DFT results

| formula | symmetry | functional | result |
|---|---|---|---|
| Ti5C4O | Immm | DFT (r2SCAN) | wavelength at the reflectance minimum 660 nm; reflectance R(λ_dip) 33 % |
| La4Pd2Sn5 | C2/m | DFT (r2SCAN) | per-atom electron population of the occupied La(5d) states 2.1; band center ε_5d − EF of occupied La states -1.98 eV; per-atom electron population of the occupied La(4f) states 0.1; band center ε_4f − EF of occupied La states -1.45 eV; per-atom electron population of the occupied Pd(4d) states 9.3; band center ε_4d − EF of occupied Pd states -3.31 eV |
| K3AlSb2 | Ibam | r²SCAN+rVV10 | volume 36.9 Å^3/atom |
| Ti-V-Ga compound Ti3V2Ga3 | Immm | DFT (r2SCAN) | ωp 2.00 eV; rms Fermi velocity ⟨v_F²⟩^(1/2) 2.18 ×10⁵ m/s; ρλ 30.4 ×10⁻¹⁶ Ω m²; minimum plasma frequency 1.24 eV; maximum plasma energy ħω_p 2.66 eV; product of bulk resistivity and mean free path (ρ0λ) along the optimal axis 18.5 ×10⁻¹⁶ Ω m² |
| ordered HfSb0.5As0.25P0.25 | P-3m1 | DFT (r2SCAN) | ΔEf -1.01 eV/atom |
| Mn2BrF3 | P-3m1 | r²SCAN+U+rVV10 | energy above the hull (EAH) 92 meV per atom; density ρ 3.82 g/cm³ |
| Pd-Ag-Au compound Pd3Ag2Au6 | C2/m | DFT (r2SCAN) | single-crystal elastic constant C46 -3.6 GPa |
| SrCaMnS3 | Pnma | DFT (r2SCAN) | per-atom electron population of the occupied Mn(3d) states 5.4; centroid of the occupied Mn 3d PDOS (E_VBM = 0) -2.38 eV; per-atom electron population of the occupied S(3p) states 5.3; centroid of the occupied S 3p PDOS (E_VBM = 0) -2.42 eV |
| potassium zinc cobalt fluoride K2ZnCoF6 | P4/mmm | r²SCAN+U | computed band gap 3.92 eV |
| (C4H4N2)(C6H2O4Cl2) | P-1 | r²SCAN+rVV10 shifted to the HSE06 gap | long-wavelength refractive index 1.86; clamped-ion dielectric permittivity ε(∞) 3.45; n(589 nm) 1.96; static electronic birefringence 0.557; birefringence (λ = 589 nm) 0.724; absorption threshold for vertical transitions at α = 1 μm⁻¹ 2.56 eV |
| Fe-Zn compound Fe2Zn | P-3m1 | DFT (r2SCAN) | first-neighbor distance r(Fe–Fe) 2.46 Å; first-neighbor distance r(Zn–Zn) 2.49 Å |
| Sc-Ni-Zn compound ScNi9Zn2 | P4/mmm | DFT (r2SCAN) | first-neighbor distance r(Ni–Ni) 2.47 Å; Ni–Zn nearest-neighbor distance 2.48 Å; Sc–Ni nearest-neighbor distance 2.55 Å |